Compound	Symmetry	System	Functional	Remark	Result
InGaZnO₄	P2/m	(N_O–Mg_Zn) defect complex, ordered-cation cell, O site, neighbours 2 Ga + 2 Zn, d_avg = 1.99 Å, M = 2 μB (q = +3), M = 1 μB (q = +2), metastable at q = +3	r2SCAN + one-dimensional multiphonon theory with HSE06 coupling	one charge is never the lowest (negative U); the pair isn't bound at some charges; one charge would lose its carrier to a band; from an extrapolated curve; other routes probably dominate; depends on where the coupling is taken; such values missed their lab check badly, and real capture can be far faster	direct nonradiative multiphonon electron capture cross section at T = 300 K, initial charge state +3 9.5e-15 cm²
reaction Ni(iPr-dad)* + O* → Ni* + CH3CH(CH3)NCH(O)CHNCH(CH3)CH3* on Ni(111)	-	iPr-dad: 1,4-diisopropyl-1,4-diazabutadiene	rev-vdW-DF2	this method puts whole depositions too far uphill	reaction energy with each species adsorbed separately 1.47 eV
hydrogenated amorphous silicon carbide (SiC:H) with 42% H (modelled as Si40C44H60)	-	reaction Si-CH3 + HBr → Si-Br + CH4 of one molecule with one Si-CH3 bond, at one 1.89 Å bond picked for a low product, with the attacked Si bonded to 4 C, and the leaving C to 3 H and 1 Si at angles of 104°, 109° and 122° to the bond	rev-vdW-DF2 on r2SCAN+rVV10 geometries	not checked against measurements; the glass is a bond-switching model	energy of the molecular precursor state relative to the gas-phase molecule plus the empty glass -0.27 eV
otherwise H-covered Si(001)-2×1	-	loss peak (mostly the Ge-H stretch of GeH bonded to Ge and two Si) in the infrared difference spectrum (after less before, reacting groups only, field normal to the surface, 20 cm-1 line width) of the step Br* + H* → HBr(g) (at the two atoms of one dimer (Ge-Br and Ge-H)), 2.4 nm² cell	r2SCAN+rVV10	not checked against measurements; the product may have lower forms	IR band strength lost per cell, taken as that of one line with the same peak amplitude 19 km/mol
alpha-Al₂O₃	-	(Y_Al–Mg_Al) defect complex, charge 0, spin 1/2, about C1 symmetry, nucleus: Al with 6 O at 1.85 to 1.96 Å, 1.96 Å from the atom with the most spin	DD-PBE0 on HSE06 geometries	the isotropic part lacks core polarization	isotropic component of the aluminum-27 hyperfine interaction -12.8 MHz; ²⁷Al dipolar hyperfine coupling b (A_∥ = a_iso + 2b) 2.07 MHz
hydroxylated monoclinic ZrO₂(-111) surface (4.5 bridging OH/nm²)	-	surface Zr atom (bonded to 6 O, and to Cl of the adsorbate; 1.2 Å below the adsorbate-free surface's top heavy atom) beside intact adsorbed TaCl5, θ = 0.75 nm⁻²	PBEsol ΔSCF on r2SCAN+rVV10 geometries	its lab check passed, but had no case like this; its calibration, in a metal, may not carry over; a bond of the surface opens; less sure for a transition metal in a compound	Zr 3d5/2 binding energy (referenced to the vacuum level of the adsorbate-free surface, calibrated to one measured line) 186.22 eV
solid Fe(C6H12NS2)3 (C6H12NS2 has SMILES CCN(C(=S)[S-])C(C)C)	-	P21/c phase, molecular solid, 4 formula units in each primitive cell	PBE0-D4//rev-vdW-DF2	the same calculation in rev-vdW-DF2 missed its lab check on differences between like compounds	energy of sublimation in the static-lattice approximation 185.5 kJ/mol; heat of sublimation at 298 K (approximated as static energy − 2RT) 180.5 kJ/mol; dispersion component (D4) of the static energy of sublimation 193.9 kJ/mol
amorphous In-Ga mixed oxide with a molar In-to-Ga ratio of 3:1	-	O atom (bonded to 3 In and 1 Ga; 3.50 Å from the defect) at an O vacancy (charge 0; the missing O was bonded to 3 In; nearest metals In at 1.6 Å, In at 2.2 Å, In at 2.6 Å, In at 2.8 Å and Ga at 3.0 Å)	DFT-r2SCAN	not checked against measurements; a learned potential made the glass; with the core hole its sign may differ	O 1s BE shift (initial state only) vs. mean O BE of the defect-free film -0.11 eV; defect-induced initial-state shift in the O 1s binding energy of the same atom 0.00 eV
amorphous-phase Y₂Si₂O₇	-	reaction Si-O + HF → Si-F + H-O of one molecule with one Si-O bond, one scissile bond of 1.65 Å chosen for a low-energy product, 4 O around the attacked Si, 1 Si and 2 Y around the leaving O at 92° and 122° to the scissile bond	r2SCAN+rVV10	a learned potential made the glass; the molecule falls apart with no barrier	calculated zone-centre energy gap of the cell at the product geometry 4.67 eV
one excess Ir atom in organosilicate low-k dielectric (SiCOH) with 1/4 of bridges as CH₂	-	charge state 0, averaged over the lowest-energy site in each cell	DD-PBE0 on r2SCAN geometries	not checked against measurements; the glass is a bond-switching model; this method may prefer other sites	solution energy (atomic Ir reference) -2.22 eV
TiTaN2	I41/amd	O trapped at a vacancy of Ta, O next to 1 Ti and 2 Ta and 3 N, one Ti atom moved from its own site to a site of Ta, including the vacancy's formation, O taken from H2O with release of H2, removed Ta referred to the pure element	DFT-r2SCAN	not checked against measurements; the real crystal is probably full of vacancies, unlike this ideal one	dissolution energy neglecting zero-point vibrations 1.63 eV; ZPE-corrected solution energy 1.44 eV
gaseous Rh(EtCp)(C2H4)	-	name: (ethylcyclopentadienyl)(ethylene)rhodium	G0W0@ωB97X-D3(BJ)//ωB97X-D3(BJ)	not checked against measurements	electron binding energy of occupied level 1, numbered downward from the highest with degenerate levels taken together 6.8 eV; electron binding energy of occupied level 2, numbered downward from the highest with degenerate levels taken together 7.7 eV; electron binding energy of occupied level 3, numbered downward from the highest with degenerate levels taken together 8.3 eV; electron binding energy of occupied level 4, numbered downward from the highest with degenerate levels taken together 9.2 eV; electron binding energy of occupied level 5, numbered downward from the highest with degenerate levels taken together 10.1 eV; electron binding energy of occupied level 6, numbered downward from the highest with degenerate levels taken together 10.3 eV